α-cristobalite SiO2(101) with 4.9 single silanols per nm², C atom (in C4H10AlO4; bonded to H, O and 2 C) of the adsorbed product of the step O-AlMe(OiPr)* + O3 → O-Al(OiPr)(CH2-OOOH)* (earlier: AlMe2(OiPr) monomer binds at O-H and loses Me as CH4), coverage 0.61 per nm²
functional: r²SCAN+rVV10
remark: the product may have lower forms
bond distance R(C–H): 1.10 angstrom
bond distance R(C–O): 1.43 angstrom
internuclear distance of the carbon-carbon bond: 1.52 angstrom
Δz above the uppermost heavy atom of the adsorbate-free surface: 2.2 angstrom